Computed values

## one Ag atom filling a monovacancy 2.2 Å beneath the Ti(0001) surface
rev-vdW-DF2 results
remark: magnetic, but relaxed without spin
z(Ag) − z(top atoms of clean surface): -2.31 Å
off-centre displacement of the silver atom: 0.15 Å
Ag–Ti NN distance: 2.81 Å
atoms-in-molecules (AIM) charge of silver: -1.47 e
maximum host-atom displacement Δr_max: 0.10 Å

## Ag in place of one Ta atom 0.6 Å below the N-terminated ε-TaN(10-11) surface, Ag relaxes off the site
rev-vdW-DF2 results
remark: metastable, as the impurity lies lower away from the site
z(Ag) − z(top atoms of clean surface): 0.22 Å
off-centre displacement of the silver atom: 1.01 Å
Ag–N NN distance: 2.14 Å
Ag–Ta NN distance: 2.89 Å
atoms-in-molecules (AIM) charge of silver: 0.35 e
maximum host-atom displacement Δr_max: 0.19 Å